First-principles data

1. reaction between surface-bound Ta(NH)Br and one hydrogen adatom to give Ta(NH) and HBr, both adsorbed, on the N-terminated (10-11) face of epsilon-phase TaN: rev-vdW-DF2 (remark: this method missed its lab check; only an estimate, as no saddle converged; the top lies below the separated reactants or products) E_TS − E_IS, with the reactants adsorbed separately as the initial state 2.60 eV